First-principles data

Crystal	Symmetry	Method	Remark	Formation energy referenced to the Immm phases of Sc2AlN3 and Sc2GaN3 [meV atom⁻¹]
GaAlSc4N6	C2/m, monoclinic	WC	doubtful: it includes the strain energy of another functional's geometry	-0.454